First-principles data

A substitutional chromium impurity at the niobium site in monoclinic NbAs2 (niobium diarsenide) [C2/m, no. 12] (6.25% Cr doping) was studied in r2SCAN meta-GGA, where its lattice constant a equals 9.353 Å, its cell length b equals 3.415 Å, its lattice parameter c equals 7.826 Å, its average nearest-neighbor distance at the 11-coordinate dopant site equals 2.840 Å and its change in cell volume per atom equals -0.574 %.
A substitutional niobium impurity at the iron site in cubic Co2 Fe1 Ga1 [Fm-3m, no. 225] (site fraction 1/8) was studied in DFT (PBEsol), where its lattice constant a equals 5.672 Å, its average nearest-neighbor distance at the 8-coordinate dopant site equals 2.493 Å and its change in cell volume per atom equals 1.887 %.
Within HSE06 hybrid DFT, a neutral iridium vacancy (next to 4 Ir and 8 Rh) in tetragonal Ir3 Rh2 [I4/mmm, no. 139] (25-atom supercell) is found to have an electronic DOS in a window of about ±0.4 eV centered on the Fermi energy of 0.770 states/eV per atom.
Within optB86b-vdW, a 2D sheet of monoclinic Ag1 Br1 Cl1 [Cm, no. 8] (thickness of 3 layers) (remark: doubtful) is found to have a vacuum work function of 6.40 eV.